| crystal | symmetry | system | functional | remark | result |
|---|---|---|---|---|---|
| NH2/NH-terminated amorphous Si3N4 (4.3 NH2/nm², 4.3 NH/nm²) | - | reaction N-H* + Si3H8 → N-SiH(SiH3)2* + H2, 1.16 nm² surface unit cell | optB88-vdW//r2SCAN+rVV10 | r2SCAN+rVV10 missed its lab check on barriers; a higher saddle may lie on the way; a lower path may exist; its edge-sharing tetrahedra may be unusually reactive; one patch of a glass that a learned potential made; the slab has a lower form | barrier height measured from the adsorbed state 1.50 eV; transition-state level, with the zero of energy at the separated reactants 0.80 eV |
| bare Cu(111) | - | reaction Ta(NMe2)5 → C10H29N5Ta* + H* (by C-H scission; Ta(NMe2)5 = pentakis(dimethylamido)tantalum) at a full inhibitor layer of acetic acid (bound by AcOH → C2H3O2* + ½ H2; 6.7 per nm²), less one molecule per cell,, 1.48 nm² cell | r2SCAN+rVV10 | the inhibitors move aside, over an unknown barrier | Bader partial charge on the reacting C atom in the transition-state structure 0.54 e; Bader partial charge on the reacting H atom in the transition-state structure -0.22 e |
| the gas-phase reaction cyclo[C(CH2CH3)(SiCl3)CHCHCHCH] → cyclo[C(SiCl3)CHCHCHCH] + C2H5 | - | - | a collision-limit estimate on ωB97M(2)//PBE0-D3(BJ) with Lindemann falloff | not checked against measurements | log10 of the upper-bound rate coefficient in s⁻¹ (300 °C, 100 Pa N2 buffer gas) -6.5 |
| the gas-phase dissociation Si(OH)3(OEt)⁺ → Si(OH)2(OEt)⁺ + OH | - | - | ωB97M-V//ωB97X-D3(BJ) | not checked against measurements | ΔE of dissociation at 0 K 2.47 eV |
| α-cristobalite SiO2(101) with 4.9 single silanols per nm² | - | band of the Hf-O stretch of OH bonded to Hf (mixed with the motion of the slab's own bonds; the highest in wavenumber of 3 such; one mode per cell) at the reacting site before the step Hf-O-H* + HfCl4 → Hf-O-HfCl3* + HCl (earlier: HfCl4 binds at O-H and loses Cl as HCl, then H2O replaces the grafted group's Cl with OH, releasing HCl (three times)), 1.6 nm² cell | r2SCAN+rVV10 | less sure, as it couples to atoms that were held | assigned motion's contribution to the vibrational band 65 % |
| B1 magnesium oxide | - | Al–H defect pair (Al_Mg–H_i), charge 0, atom: Mg with 1 H at 1.72 Å and 6 O at 2.04 to 2.60 Å, 1.7 Å from the defect | HSE06 ΔSCF on r2SCAN geometries | such values missed their lab check, which had only other elements; the frozen core may make Mg's shifts 10 to 20% too large | Mg 2p core-level shift relative to the perfect crystal -0.16 eV |
| vacant O site near the boundary between non-crystalline HfO2 and non-crystalline In3GaZn2O8 | - | 0.0 Å into the amorphous HfO2 from interface 2, total charge +2, reaction: H in the O vacancy + H on a nearby anion → the vacancy + H2 | DFT (r2SCAN) | one path at one site in one model; the reactants have a lower arrangement; only H's modes are counted; not checked against measurements | ZPE correction to Ea,fwd with ordinary hydrogen (protium) -0.095 eV; forward-barrier shift from zero-point motion with deuterium -0.067 eV; ZPE(transition state) − ZPE(final state) for hydrogen -0.044 eV; ΔZPE‡_rev (D) -0.031 eV; ZPE correction to the reaction energy (H) -0.051 eV; ZPE correction to ΔE_rxn with D in place of H -0.036 eV |
| a-GaZnO (Ga:Zn = 5:1) | - | Ga atom (bonded to 4 O; 3.07 Å from the defect) at an O vacancy holding two H (charge +2; as one H on metal and a hydroxyl; the missing O was bonded to 3 Ga; nearest metals Ga at 1.8 Å, Ga at 1.9 Å, Ga at 2.2 Å, Ga at 3.4 Å and Ga at 3.7 Å) | LAK on r2SCAN geometries | such values missed their lab check; a learned potential made the glass | ⁷¹Ga quadrupole coupling constant (C_Q) -23.4 MHz |
| YPd2Si2 | #139 | - | hybrid DFT (HSE06) | not checked against measurements | total Fermi surface area, summed over both spins 26.9 Å⁻²; ⟨vF⟩ 8.29 ×10⁵ m/s; Fermi-level DOS per atom 0.351 states/(eV atom) |
| low-density amorphous InGaZnO4 (5.24 g/cm³) | - | Ga atom (with a share of the trapped electrons; neighbours O at 1.86, 1.89 and 1.95 Å; nearest metal Ga at 2.58 Å; 1.44 Å from the defect) at an O vacancy holding one H (charge -1; as H on metal; the missing O was bonded to 2 Ga and 1 Zn; nearest metals Ga at 1.4 Å, Ga at 1.4 Å, Zn at 1.9 Å, Ga at 3.8 Å and In at 3.8 Å) | DFT (r2SCAN) | such values missed their lab check; a learned potential made the glass; metals trap two of the electrons, and in HSE06 such forms are almost never as stable as charge +1 | ⁷¹Ga quadrupole coupling constant (C_Q) -16.3 MHz; asymmetry ηQ of the quadrupole coupling tensor 0.62 |
| hydroxylated (-111) surface of monoclinic HfO2 with 2.3 terminal OH/nm² and 2.3 bridging OH/nm² | - | band of the Hf-O stretch of OH bonded to Hf (mixed with the torsion of OH bonded to Hf; one mode per cell) at the reacting site before the step O-H* + SiMe3(NMe2) → O-SiMe3* + HNMe2, 1.3 nm² supercell | r2SCAN+rVV10 | such values missed their lab check in r2SCAN+rVV10 | ω_harm 536 cm^-1 |
| Ru(Me-amd)2(CO) adsorbed on Ru(10-11) | - | Me-amd: N,N'-dimethylacetamidinate | RPBE//rev-vdW-DF2 | the same calculation in rev-vdW-DF2 missed its lab check | formation energy relative to Ru(s), CH4(g), NH3(g), H2O(g) and H2(g) 11.80 eV |
| amorphous In-Ga-Zn-O (In:Ga:Zn = 2:1:1) | - | - | DFT (r2SCAN) | a learned potential made the glass | mean net Bader charge of In 1.94 e; mean net Bader charge of Ga 1.94 e; mean net Bader charge of Zn 1.31 e; mean net Bader charge of O -1.30 e |
| rearranged form of bare C54-TiSi2(001), after adsorbing 23.0 H per nm² | - | surface unit cell of 1.57 nm² | r2SCAN+rVV10 | a rebuilt layer, which a real surface needn't reach; from a provisional projection | mean ICOHP of the intact back bonds to Si, Ti before the modification (surface Si bonded to 3 H of the added atoms) -2.52 eV; mean ICOHP of the intact back bonds to Si, Ti after the modification (surface Si bonded to 3 H of the added atoms) -1.64 eV |
| interstitial O in amorphous In-Zn oxide (In:Zn = 1:2) | - | mean over 3 sites with 1 In + 3 Zn around the defect's anion, Fermi level at the conduction band minimum, against ½O2 | hybrid DFT (HSE06) | a learned potential made the glass; not checked against measurements, and a related check on crystals missed | formation energy at charge -2 -0.78 eV |
| H interstitial near the amorphous HfO2/amorphous SiO2 interface | - | host a-HfO2, depth from interface 1: 3.8 Å, bonded neighbors: 1 O at q = +1, 3 Hf at q = -1 | HISS | one site in one model; shallow levels aren't counted | equilibrium trap charge state with EF at Ev of a-HfO2 1 e; stable defect charge for the Fermi level at the bottom of the conduction band of amorphous HfO2 -1 e |
| isolated system of one neutral molybdenum atom and one neutral rhenium atom | - | spin-polarized (unrestricted), lowest state found | scalar-relativistic r2SCAN | - | ⟨S²⟩(R = 0.8 Å) 3.75; ⟨S²⟩(R = 0.9 Å) 1.03; ⟨S²⟩(R = 1 Å) 0.94; ⟨S²⟩(R = 1.1 Å) 0.93; ⟨S²⟩(R = 1.2 Å) 0.76; ⟨S²⟩(R = 1.3 Å) 0.75 |
| reaction of H3O⁺(aq) with the SiO2 model cluster Si(OSiH3)F2-OSiH3 that hydrolyzes the Si–O bond | - | associative attack at 1 molar etchant, with 3 more water molecules included explicitly | r2SCAN-D4/SMD//B3LYP-D4 | this method missed its lab check; probably too high, as the hydronium must stay beside the bond | ΔG of the reactant complex vs. separated reactants (25 °C) 37.9 kJ/mol; G(TS1) − G(separated reactants) for Si–O formation at 25 °C 70.8 kJ/mol; ΔG of the first intermediate (adduct) vs. separated reactants at 25 °C 66.5 kJ/mol; relative free energy of the second transition structure (H transfer) at 25 °C, with the sum of the isolated reactants set to zero 70.1 kJ/mol; relative free energy at 25 °C of the adduct formed as the second intermediate, with the sum of the isolated reactants set to zero 72.2 kJ/mol; Gibbs free energy of the third intermediate (adduct) relative to the separated reactants at 25 °C 71.9 kJ/mol |
| Si(001)-(2×1)-Cl surface | - | reaction H2(g) + Cl* → H* + HCl(g) (exchange with a surface group; the two bonds swap partners) at a surface Ge atom next to Si, surface cell area 2.36 nm² | HSE06-D3(BJ)//r2SCAN+rVV10 | not checked against measurements; other bonds change too | ΔE_rxn from the separated reactants to the separated products 0.52 eV; reaction energy ΔE, separated reactants → adsorbed products (before desorption) 0.34 eV; E_des (product) 0.18 eV |
| one Cr atom on free-standing monolayer 1H-MoSe2 with a vacancy of one Mo and all its six Se neighbours | - | at the transition state for passing through | r2SCAN+rVV10 | - | atom–sheet distance, measured from the sheet's mid-plane 0.36 Å; Cr Bader charge 0.61 e; Hirshfeld spin population of Cr, N↑ − N↓ 4.01 μ_B; total spin moment M_tot 0 μ_B; nearest-neighbor Cr–Mo distance 2.99 Å; deformation energy, E_def, of the 2D sheet 1.08 eV |
| silver (Ag) | #225 | - | DFT (r2SCAN) | not checked against measurements | bulk Sharvin conductance per unit area in the [011] direction at room temperature 0.907 ×10¹⁵ S/m² |
| Pca2₁ Hf0.5Zr0.5O2 with Y on 6.25% and Ta on 6.25% of the cation sites | - | film orientation (001), biaxial strain +2%, alloy model: one Hf14Zr14Y2Ta2O64 SQS, domain state: single, tensor axes: 1 = long axis, 3 = P direction from the fluorite reference | DFT (LDA) | not checked against measurements | effective piezoelectric coefficient d33,f of a clamped film along the film normal -6.52 pm/V |
| reaction H2* → 2 H* on Si-terminated TiSi(210) (axes b < c < a) | - | - | harmonic transition-state theory on r2SCAN+rVV10//rev-vdW-DF2 | the same calculation in rev-vdW-DF2 missed its lab check on barriers | log10 of the forward rate constant in s⁻¹ at 200 °C 7.3; log10 of the forward rate constant in s⁻¹ at 300 °C 8.3; log10 of the forward rate constant in s⁻¹ at 400 °C 9.0; log10 kb (s⁻¹ per site, unit coverages) at 300 °C 7.2; log10 of the reactive sticking coefficient at 300 °C -3.3 |
| isolated system of one neutral germanium atom and one neutral gold atom | - | lowest-energy state found, zero impact parameter, as a function of c.m. collision energy | scalar-relativistic PBE0 | not checked against measurements | apsis of the collision at 1000 eV 0.678 Å; apsis of the collision at 3000 eV 0.501 Å |